Simulation summary

low-density amorphous InGaZnO₄ (5.24 g/cm³), Ga atom (with a share of the trapped electrons; neighbours O at 1.87, 1.91 and 1.98 Å; nearest metal In at 2.70 Å; 1.52 Å from the defect) at an O vacancy (charge 0; the missing O was bonded to 1 In, 1 Ga and 1 Zn; nearest metals Ga at 1.5 Å, In at 1.9 Å, Zn at 3.0 Å, Zn at 3.4 Å and Zn at 3.7 Å) by r2SCAN ΔSCF (remark: not checked against measurements; a learned potential made the glass) → Ga 2p BE shift vs. mean Ga BE of the defect-free film -0.11 eV